Calculated properties

At the r2SCAN50 level, tetragonal CsRbH₂Br₄ (#97) shows a volume per atom of 32.5 Å³ per atom.